Crystal  Space group  Case  Functional  Result
Ni₃Cu₃Sn₂  P-6m2, hexagonal  [11-20], [1-100] shear strain component = +1.5%  PET-OMAD-S (machine-learned potential)  elastic strain energy 0.395 meV per atom; shear stress σ_s 0.653 GPa
Mg₂SnGeO₆  R3, rhombohedral  ε_[1-100] = -1.6%, uniaxial  PBEsol  elastic strain energy 2.288 meV per atom; uniaxial stress (+ tensile, − compressive) -4.146 GPa